Simulation summary

Formula	Symmetry	Theory	Shortest Ti–O distance [Å]	Shortest Lu–O distance [Å]	Shortest Lu–Br distance [Å]
LuTiO3Br	C2/m	r2SCAN	1.84	2.13	2.98